With GFN1-xTB (tight binding), we obtain for ordered MoS1.75Se0.25 (Pm, No. 6) (+2.25% uniaxial strain parallel to [010]) (remark: doubtful: it relaxed to a cell whose proportions differ from the given one's by over 8%) a strain energy of 3.641 meV atom⁻¹ and a uniaxial stress (+ tensile, − compressive) of 2.768 GPa.

Calculations on ordered Hf0.75Ti0.25N (Pmm2, No. 25) (-2.25% uniaxial deformation along [001], cell otherwise fixed) with PET-OMat-S (machine-learned potential) yield a strain energy of 8.971 meV atom⁻¹ and a uniaxial stress (+ tensile, − compressive) of -11.45 GPa.

With r²SCAN, we obtain for hcp Ag (P63/mmc) (+3% biaxial strain in the (0001) plane) (remark: doubtful) a strain energy of 15.90 meV atom⁻¹.

Calculations on LiBaP (P-62m, No. 189) (+1.6% isotropic strain within the (0001) plane) with PBE+D3(BJ) yield a strain energy of 2.442 meV atom⁻¹ and a mean in-plane normal stress in the tension-positive convention of 0.973 GPa.

With PBEsol, we obtain for Sr2InTaO6 (C2/m, No. 12) (+2% isotropic strain within the (100) plane) a strain energy of 9.635 meV atom⁻¹ and a mean in-plane normal stress in the tension-positive convention of 5.787 GPa.

Calculations on cubic SrTiO3 (Pm-3m) (-2% uniaxial strain along [001]) with optB88-vdW yield a strain energy of 4.596 meV atom⁻¹ and a uniaxial stress (+ tensile, − compressive) of -6.238 GPa.

Calculations on ordered Ge2.5Sn0.5N4 (Pm, No. 6) (-0.5% isotropic strain within the (100) plane) with PBE yield a strain energy of 0.576 meV atom⁻¹ and a mean in-plane normal stress in the tension-positive convention of -1.363 GPa.

With PBEsol, we obtain for Pb2Hg3S5 (I-4m2, No. 119) (-3% isotropic strain within the (001) plane) a strain energy of 4.821 meV atom⁻¹ and a mean in-plane normal stress in the tension-positive convention of -0.898 GPa.

Calculations on Ce2SnPbO6 (R3, No. 146) (+1% isotropic strain within the (0001) plane) with PET-OMat-S (machine-learned potential) (remark: doubtful) yield a strain energy of 1.555 meV atom⁻¹ and a mean in-plane normal stress in the tension-positive convention of 1.443 GPa.

With SevenNet-0 (machine-learned potential), we obtain for Li4In2GaAs (R-3m, No. 166) (+0.8% uniaxial strain parallel to [11-20]) a strain energy of -0.191 meV atom⁻¹ and a uniaxial stress (+ tensile, − compressive) of -0.299 GPa.

Calculations on CoNi2Cu (C2/m) (-2% biaxial strain in the (001) plane) with EAM (force field) yield a strain energy of 7.560 meV atom⁻¹ and a mean in-plane normal stress in the tension-positive convention of -5.577 GPa.

Calculations on ordered Zn0.75Cd0.25S0.5Se0.25Te0.25 (Cm, No. 8) (+1.5% isotropic strain within the (001) plane) with r²SCAN yield a strain energy of 3.296 meV atom⁻¹ and a mean in-plane normal stress in the tension-positive convention of 1.544 GPa.

With Tersoff (force field), we obtain for cubic GaAs (+1.5% isotropic strain within the (001) plane) a strain energy of 4.107 meV atom⁻¹ and a mean in-plane normal stress in the tension-positive convention of 1.900 GPa.

With PBE, we obtain for α-GaPO4 (P3121) (+2% biaxial strain in the (0001) plane) a strain energy of 1.770 meV atom⁻¹ and a mean in-plane normal stress in the tension-positive convention of 1.300 GPa.

Calculations on MgSiO3 (C2/m, No. 12) (+1.5% isotropic strain within the (001) plane) with rigid-ion Morse (force field) yield a strain energy of 4.185 meV atom⁻¹ and a mean in-plane normal stress in the tension-positive convention of 4.275 GPa.

Calculations on ordered PbZr0.5Ti0.5O3 (Amm2, No. 38) (+2% uniaxial strain parallel to [100]) with SevenNet-l3i5 (machine-learned potential) yield a strain energy of 1.847 meV atom⁻¹ and a uniaxial stress (+ tensile, − compressive) of 2.150 GPa.

With Stillinger-Weber (force field), we obtain for CdS (P6_3mc, No. 186) (-1.5% uniaxial strain parallel to [0001]) a strain energy of 1.964 meV atom⁻¹ and a uniaxial stress (+ tensile, − compressive) of -1.687 GPa.

With SevenNet-0 (machine-learned potential), we obtain for CoPt2Ni2Si4 (P3m1, No. 156) (+1% uniaxial strain parallel to [0001]) a strain energy of 0.696 meV atom⁻¹ and a uniaxial stress (+ tensile, − compressive) of 1.557 GPa.

With PET-OMAD-S (machine-learned potential), we obtain for ScGaN2 (P3m1) (+3% biaxial strain in the (11-20) plane) a strain energy of 17.88 meV atom⁻¹ and a mean in-plane normal stress in the tension-positive convention of 7.456 GPa.

With SevenNet-0 (machine-learned potential), we obtain for calcite-type NiCO3 (+0.5% isotropic strain within the (0001) plane) a strain energy of 0.403 meV atom⁻¹ and a mean in-plane normal stress in the tension-positive convention of 1.391 GPa.

With SevenNet-0 (machine-learned potential), we obtain for ordered InP0.6As0.4 (R3m, No. 160) (+1.5% uniaxial deformation along [0001], cell otherwise fixed) a strain energy of 1.595 meV atom⁻¹ and a uniaxial stress (+ tensile, − compressive) of 1.222 GPa.

Calculations on ordered Ta0.25Nb0.75N (P-6m2, No. 187) (+1.6% uniaxial strain parallel to [11-20]) with PET-MAD-S 1.6 (machine-learned potential) yield a strain energy of 3.230 meV atom⁻¹ and a uniaxial stress (+ tensile, − compressive) of 6.169 GPa.

With PBE0, we obtain for BC2N (P222_1, No. 17) (-1.6% isotropic strain within the (010) plane) (remark: doubtful: it includes the strain energy of another functional's geometry) a strain energy of 5.948 meV atom⁻¹.

With PBEsol, we obtain for monoclinic In2Ge2O7 (+1% uniaxial strain parallel to [001]) a strain energy of 0.546 meV atom⁻¹ and a uniaxial stress (+ tensile, − compressive) of 1.339 GPa.

Calculations on ordered Sn0.5Si0.5O2 (Pmn2_1, No. 31) (-0.5% isotropic strain within the (001) plane) with PET-OMat-S (machine-learned potential) yield a strain energy of 0.555 meV atom⁻¹ and a mean in-plane normal stress in the tension-positive convention of -1.738 GPa.

Calculations on ordered Ge0.75Si0.25 (P3m1, No. 156) (+2.4% uniaxial strain parallel to [11-20]) with PBEsol yield a strain energy of 4.913 meV atom⁻¹ and a uniaxial stress (+ tensile, − compressive) of 3.048 GPa.

With PET-OMat-S+D3(BJ) (machine-learned potential), we obtain for CdCl2 (R-3m, No. 166) (-1% uniaxial strain parallel to [11-20]) a strain energy of 0.325 meV atom⁻¹ and a uniaxial stress (+ tensile, − compressive) of -0.433 GPa.

Calculations on ordered In1.5Al0.5O3 (R3, No. 146) (-3.6% isotropic strain within the (0001) plane) with PBEsol yield a strain energy of 36.72 meV atom⁻¹ and a mean in-plane normal stress in the tension-positive convention of -14.53 GPa.

With PET-MAD-S 1.6 (machine-learned potential), we obtain for KNi2Se2 (I4/mmm, No. 139) (-2% isotropic strain within the (001) plane) a strain energy of 1.831 meV atom⁻¹ and a mean in-plane normal stress in the tension-positive convention of -0.776 GPa.

With MACE-MPA-0 (machine-learned potential), we obtain for AuCuAl4 (Cccm) (+1.2% uniaxial strain along [100]) a strain energy of 0.904 meV atom⁻¹ and a uniaxial stress (+ tensile, − compressive) of 1.442 GPa.

With CHGNet 0.3.0 (machine-learned potential), we obtain for ordered ZnTe0.75S0.25 (Cm, No. 8) (+1% uniaxial strain parallel to [010]) a strain energy of 0.268 meV atom⁻¹ and a uniaxial stress (+ tensile, − compressive) of 0.329 GPa.

With SevenNet-l3i5 (machine-learned potential), we obtain for ordered YTa0.5Nb0.5O4 (C2, No. 5) (+2% isotropic strain within the (001) plane) a strain energy of 5.082 meV atom⁻¹ and a mean in-plane normal stress in the tension-positive convention of 2.860 GPa.